DFT results

ordered Si0.5Ge0.5 [Iba2]; PET-OMAD-S (machine-learned potential); ΔE_mix vs. Ia-3 Si and Ia-3 Ge 15.37 meV atom⁻¹
ordered Si0.875Ge0.125 [R3]; MS2 (remark: doubtful: it includes the strain energy of another functional's geometry); ΔE_mix vs. Ia-3 Si and Ia-3 Ge 12.62 meV atom⁻¹
ordered Si0.625Ge0.375 [P1]; Tersoff (force field); ΔE_mix vs. Ia-3 Si and Ia-3 Ge 8.015 meV atom⁻¹
Si3Ge5 [P1]; PBEsol (remark: doubtful); ΔE_mix vs. Ia-3 Si and Ia-3 Ge 20.87 meV atom⁻¹